{"compound": "amorphous Al2O3/amorphous InGaZnO4 heterostructure", "system": "In atom (bonded to 5 O at 2.02 to 2.32 Å; 2.5 Å into the amorphous InGaZnO4 from the interface) in a stack", "method": "r²SCAN ΔSCF on HSE06 geometries", "remark": "atoms' shifts narrowly missed their lab check; one small model of the interface", "In 3d chemical shift from the average binding energy in the bulk-like region of the amorphous InGaZnO4 [eV]": -0.50}